DFT-r2SCAN gives the 99Ru Mössbauer spectrum of SrRuOsP2 [I-4m2] a Ru isomer shift relative to Ru metal of -0.45 mm/s, a Ru quadrupole coupling constant of 0.43 mm/s, an EFG V_zz (Ru) of 5.55 ×10²¹ V/m² and a quadrupole asymmetry parameter for ruthenium of 0.00.
r²SCAN+rVV10 gives Au(SeH)Se [C2/m] an Au 5d orbital occupancy per atom of 9.3, an Au 5d-band center vs. E_F (occupied states) of -4.65 eV, a H 1s orbital occupancy per atom of 0.7, a H 1s-band center vs. E_F (occupied states) of -5.45 eV, a Se 4p orbital occupancy per atom of 4.4 and a Se 4p-band center vs. E_F (occupied states) of -3.13 eV.
DFT-r2SCAN predicts that Zr6ON [R32] has an E_f of -1.3 eV atom⁻¹.
DFT-r2SCAN gives SrNiN [Pnma] a Ni 3d orbital occupancy per atom of 8.7, a Ni 3d-band center vs. E_F (occupied states) of -2.15 eV, a N 2p orbital occupancy per atom of 4.5 and a N 2p-band center vs. E_F (occupied states) of -3.83 eV.
DFT-r2SCAN gives Cu8Au2Si [C2/m] an ε_1 at 633 nm of -12 and an imaginary dielectric function ε_2(633 nm) of 8.5.
DFT-HSE06 predicts that Cu4MnSi2S7 [C2] has a calculated band gap E_g of 2.7 eV.
DFT-r2SCAN gives Y2MgFe2 [P4/mbm] an imaginary part of the interband dielectric function at 0.5 eV of 58, an imaginary part of the interband dielectric function at 0.75 eV of 42, an imaginary part of the interband dielectric function at 1 eV of 30, an imaginary part of the interband dielectric function at 1.25 eV of 31, an imaginary part of the interband dielectric function at 1.5 eV of 28 and an imaginary part of the interband dielectric function at 2 eV of 17.
r²SCAN+rVV10 predicts that La3GaSb [P21/m] has a bare plasma frequency ω_pl of 1.91 eV, a √⟨v_F²⟩ of 3.23 ×10⁵ m/s, a resistivity–mean free path product (ρλ) of 45.4 ×10⁻¹⁶ Ω m², a minimum plasma frequency of 1.32 eV, a ħω_p (max) of 2.53 eV and a figure of merit ρλ along the optimal transport axis of 26.0 ×10⁻¹⁶ Ω m².
DFT-r2SCAN predicts that LaFeCoAs2 [I-4m2] has a mean Bader effective charge Q_B of La of 1.52 e, a mean Bader effective charge Q_B of Fe of 0.39 e, a mean Bader effective charge Q_B of Co of 0.12 e and a mean Bader effective charge Q_B of As of -1.01 e.
DFT-r2SCAN gives Ba4Sn9Bi3 [P63/mmc] a V/N of 33 Å³ per atom.
DFT-r2SCAN predicts that AgHgPuO5 [C2/c] has a NN Pu–O separation of 1.80 Å, a NN Hg–O separation of 2.00 Å and a NN Ag–O separation of 2.20 Å.
r²SCAN+rVV10 gives BaSrNiRh [R3m] a mean Bader effective charge Q_B of Ba of 0.84 e, a mean Bader effective charge Q_B of Sr of 0.99 e, a mean Bader effective charge Q_B of Ni of -0.61 e and a mean Bader effective charge Q_B of Rh of -1.22 e.